Calculated properties

crystal & space group & method & result \\
\hline
La$_{2}$Ag$_{2}$Au & Amm2, #38 & r2SCAN & ratio of absorption cross-section to particle volume for a small sphere suspended in water at wavelengths of 400 to 700 nm 30 μm²/μm³; ratio of absorption cross-section to particle volume for a small sphere suspended in water at wavelengths of 700 to 1350 nm 5.0 μm²/μm³ \\
LaIn$_{3}$ & P6$_{3}$/mmc, #194 & r2SCAN & mean net atomic charge of La from Bader analysis 1.26 e; mean net atomic charge of In from Bader analysis -0.42 e \\
Sc$_{8}$C$_{3}$NS$_{4}$ & R-3m, #166 & r2SCAN & ratio of absorption cross-section to particle volume for a small sphere suspended in water at wavelengths of 400 to 700 nm 10 μm²/μm³; ratio of absorption cross-section to particle volume for a small sphere suspended in water at wavelengths of 700 to 1350 nm 3.6 μm²/μm³ \\
RaTiO$_{3}$ & Pm-3m, #221 & r2SCAN & electron DOS effective mass 3.2 m0; electron effective density of states (Nc) at 300 K 1.4e+20 per cm³; energy separation between the two lowest conduction bands 0.00 eV; m$_{h}$* 1.3 m0; hole DOS effective mass 2.4 m0; valence-band effective DOS at 300 K 9.5e+19 per cm³ \\
Tl3SmAc2Se6 & C2/m & r²SCAN+rVV10 & shortest Sm–Se bond length 2.94 Å; shortest Ac–Se bond length 3.10 Å; shortest Tl–Se bond length 3.30 Å \\
RbKNa2Li12Si4O16 & I4/m & r2SCAN & band gap E$_{g}$ neglecting spin-orbit coupling (r2SCAN) 5.67 eV \\
RbZnInI$_{4}$ & P2$_{1}$/m, #11 & r²SCAN+rVV10 & shortest Zn–I bond length 2.58 Å; shortest In–I bond length 3.47 Å; shortest Rb–I bond length 3.57 Å \\
PtBi$_{3}$ & Im-3, #204 & r²SCAN+rVV10 & electron occupation of the 5d subshell per platinum atom 9.0; centroid of the occupied Pt 5d PDOS (E$_{F}$ = 0) -3.79 eV; electron occupation of the 6s subshell per bismuth atom 1.9; centroid of the occupied Bi 6s PDOS (E$_{F}$ = 0) -11.18 eV; electron occupation of the 6p subshell per bismuth atom 3.1; centroid of the occupied Bi 6p PDOS (E$_{F}$ = 0) -3.14 eV \\
Ag2CoF5 & Pbam & HSE06 & theoretical electronic band gap 0.00 eV \\
CrIr & Pmma, #51 & r2SCAN & relative change in magnetic moment per unit volumetric strain, (dM/M)/(dV/V) 1.99; incompressibility K 231 GPa \\
HfTiNbPt & P4mm, #99 & r2SCAN & principal component of the electric field gradient at the hafnium site 6.54 ×10²¹ V/m²; η$_{Q}$(Hf) 0.00; absolute value of the nuclear quadrupole coupling constant of hafnium 533 MHz; highest nuclear quadrupole resonance frequency of hafnium 114 MHz; principal component of the electric field gradient at the titanium site 1.39 ×10²¹ V/m²; η$_{Q}$(Ti) 0.00 \\
CaScZn$_{4}$ & Pmmm, #47 & r2SCAN & formation energy -0.32 eV atom⁻¹ \\